compound & symmetry & case & theory & remark & result \\
\hline
Sn-doped monoclinic ZrO$_2$ (P21/c) with 6.25% of cation sites substituted & - & coherent with the (001) plane of the polar phase at -2% biaxial strain, in its own most stable orientation, one SQS supercell (Zr$_{30}$Sn$_2$O$_{64}$) & r2SCAN+rVV10 & - & Q$_{Bader}$(Sn), mean 2.62 e; Q$_{Bader}$(Zr), mean 2.68 e; Q$_{Bader}$(O), mean -1.34 e \\
5-atom Nb cluster on CH$_3$-terminated Si(111), with one CH$_3$ per top-layer Si atom & - & most favorable adsorption geometry found, cluster unreacted with the surface & r2SCAN+rVV10 & this method missed its lab check; an atom lies within the surface; may include a change of the surface itself; includes the cost of raising sunken adatoms to the surface; rests on an intact structure that is metastable against reacting with the surface & adatom detachment energy (one atom, final state an isolated adatom) 2.26 eV \\
Rh interstitial in a-Na$_2$Si$_2$O$_5$ & - & electron chemical potential at midgap & PBEsol on r2SCAN geometries & not checked against measurements; a learned potential made the glass & ground-state charge state 1 e \\
cubic NiSi$_2$ & Fm$\bar{3}$m & bound O–vacancy pair, with the vacancy on the Si site,, O coordination: 1 Si + 2 Ni & r2SCAN & - & minimum O-Si distance 1.63 Å; minimum O-Ni distance 2.04 Å; O offset from the closest perfect-lattice Si position (a vacancy) 1.16 Å \\
amorphous In2O3 & - & O atom (neighbours In at 2.11 Å (which has 6 O), In at 2.21 Å (5 O), In at 2.29 Å (5 O), In at 2.38 Å (4 O); 2.97 Å from the defect) at an O vacancy holding one H (charge -1; as H on metal; the missing O was bonded to 4 In; nearest metals In at 1.9 Å, In at 2.2 Å, In at 2.4 Å, In at 2.4 Å and In at 3.4 Å) & HSE06 ΔSCF on r2SCAN geometries & not checked against measurements; a learned potential made the glass; it may ionize in a larger cell; metals trap two of the electrons, and in HSE06 such forms are almost never as stable as charge +1; includes a lasting rearrangement of the glass; without the cell's charged background, about 0.2 eV higher per unit of positive charge & ΔE$_B$(O 1s) with respect to the pristine-film O average -0.28 eV \\
free-standing ($\bar{1}$11) slab of monoclinic (P21/c) ZrO$_2$ with 6 cation layers & - & each face with 2 H$_2$O taken up, 2 Gd-for-Zr substitution plus 1 O vacancy per 44 Å² cell, subsurface dopants in the second cation layer & r2SCAN+rVV10 & not checked against measurements; sensitive to the arrangement of H; the k-mesh can miss a band edge; 4f levels left out & ionisation energy at the face closer to the dopants 6.20 eV; ionization energy (IE) on the side opposite the dopants 6.60 eV; electron affinity χ on the dopant side 1.95 eV; EA (far face) 2.34 eV; calculated band gap (counting any surface states) 4.2 eV \\
gas-phase ligand exchange TaH3Cp2 + Zn(C2H5)2 → TaH2(C2H5)Cp2 + ZnH(C2H5) & - & - & transition-state theory with Eckart tunneling on ωB97M-V//ωB97X-D3(BJ) & not checked against measurements; part of the path wasn't followed, so the barrier may be higher & log10 of the fraction of collisions leading to reaction at 100 °C (high-pressure limit) -19.4; log10 of the fraction of collisions leading to reaction at 200 °C (high-pressure limit) -16.7; log10 of the fraction of collisions leading to reaction at 300 °C (high-pressure limit) -15.0; log10 of the fraction of collisions leading to reaction at 400 °C (high-pressure limit) -13.8 \\
bare NiSi(010), in the setting Pnma, whose b is the shortest axis & - & I atom (bonded to Hf, and to Ni of the surface; one of 2 alike) of intact adsorbed HfI4, coverage 0.89 per nm² & PBEsol ΔSCF on r2SCAN+rVV10 geometries & not checked against measurements; the thin slab distorts; the surface is metastable, as it has a lower form; partly dissociated, with a bond stretched by over 18%; at best metastable, as a reacted form is lower & I 3d5/2 binding energy shift relative to I bonded to Hf in gas-phase HfI$_4$ (work function of the adsorbate-free surface added) -2.20 eV \\
elementary step SiH$_2$I$_2$* → SiH$_2$I* + I* on δ-phase Ni$_2$Si(100) in the b < a < c axis setting (Ni termination) with Cl pre-adsorbed at 5.7 per nm² & - & simulation cell of 1.05 nm² in the surface plane & optB88-vdW//rev-vdW-DF2 & the same calculation in rev-vdW-DF2 missed its lab check on clean surfaces' barriers; an adsorbed state may be short-lived; it may split as it lands & intrinsic activation energy of the surface step, from the adsorbed reactant 0.43 eV \\
the reaction Rh(C2H4)2(acac)* → Rh(C2H4)2* + acac* on Rh(111) precovered with 15.9 Zn per nm² & - & 1.57 nm² cell, acac: acetylacetonate & harmonic transition-state theory on rev-vdW-DF2 & this method missed its lab check on clean surfaces' barriers; DFT didn't follow the whole path; may be too fast, as any rise to the separated fragments isn't counted & 200 °C forward rate constant, log10(k/s⁻¹) 5.9; 300 °C forward rate constant, log10(k/s⁻¹) 6.9; 400 °C forward rate constant, log10(k/s⁻¹) 7.7; log10 of the reaction probability per incident gas molecule at 300 °C -4.4 \\
HfO2/SiO2 on Si(001) & - & added O atom (bonded to 2 Si at 1.62 Å with an angle of 162°; 3.5 Å into the Si from the Si/SiO2 interface at the channel's upper face) at interstitial O (charge 0; 3.5 Å into the Si from the Si/SiO2 interface at the channel's upper face) in a stack & HSE06 ΔSCF & atoms' shifts narrowly missed their lab check; one small model of the interface; includes this model's interface dipole & O 1s XPS chemical shift from the mean line inside the amorphous SiO$_2$ on the top face of the channel in the defect-free stack -1.46 eV \\
amorphous In-Zn oxide (In:Zn = 1:3) & - & O atom (bonded to 2 In and 2 Zn; to 1 In and 3 Zn without the defect; 2.99 Å from the defect) at interstitial H (charge +1; as a hydroxyl; nearest metals Zn at 2.4 Å, Zn at 2.5 Å, In at 2.6 Å, In at 2.9 Å and Zn at 2.9 Å) & LAK on r2SCAN geometries & such values missed their lab check; a learned potential made the glass; includes a lasting rearrangement of the glass & ¹⁷O quadrupolar coupling constant C_Q -1.51 MHz \\
Si$_{0.5}$Ge$_{0.5}$(001)-(2×1) at the Si in-plane lattice parameter (ε = −2.0%), otherwise clean & - & reaction SiH2CH3* → SiH(CH3)* + H* (decomposition of an adsorbed fragment; the group's H moves to a surface Si atom that is three or more bonds from its site, and its Si atom bonds to a surface Ge atom that is two bonds from its site) at the two atoms of one dimer (Si-SiH2CH3 and Si-H), 2.36 nm² slab cell & r2SCAN+rVV10 & a structure isn't fully relaxed; one random arrangement of the alloy; the reference surface relaxed to a lower form & change in activation barrier due to zero-point energy -0.11 eV \\
low-density amorphous structure of InGaZnO$_4$ at 4.75 grams per cubic centimetre & - & Ga atom (neighbours O at 1.78, 1.84, 1.86 and 1.97 Å; nearest metal Ga at 2.94 Å; 3.69 Å from the defect) at an O vacancy with one H 3.6 Å away (charge 0; as H on metal; the missing O was bonded to 1 In, 2 Ga and 1 Zn; the metals nearest to the vacant site are Ga at 1.8 Å, Zn at 2.7 Å, Ga at 3.0 Å, Ga at 3.4 Å and Ga at 3.7 Å) & LAK on r2SCAN geometries & a learned potential made the glass; this form is never the stable one in HSE06 & spin-up minus spin-down s-electron count in the atomic PAW sphere 0.002 electrons; p-orbital spin population in the atom's PAW sphere 0.003 electrons; d-orbital spin population in the atom's PAW sphere 0.001 electrons \\
amorphous Ga-Zn oxide (Ga:Zn = 1:2) & - & Zn atom (with a share of the trapped electrons; neighbours O at 1.93, 1.98 and 1.99 Å; nearest metal Ga at 2.47 Å; 1.51 Å from the defect) at an O vacancy (charge 0; the missing O was bonded to 1 Ga and 2 Zn; nearest metals Ga at 1.5 Å, Zn at 1.5 Å, Zn at 2.1 Å, Ga at 3.2 Å and Zn at 3.4 Å) & HSE06 ΔSCF on r2SCAN geometries & not checked against measurements; a learned potential made the glass & ΔE$_B$(Zn 2p) with respect to the pristine-film Zn average -0.02 eV \\
α-quartz SiO2 & P3221 & Hf on Si's site next to interstitial F, net spin 1 μB at charge 0 and 0 μB at charge -1, in a metastable form at charge 0 & r2SCAN & such energies were too low in their lab check & vertical luminescence energy for conduction-band electron capture, initial defect charge 0 3.57 eV; vertical photoionization energy for hole emission from charge state 0 3.04 eV \\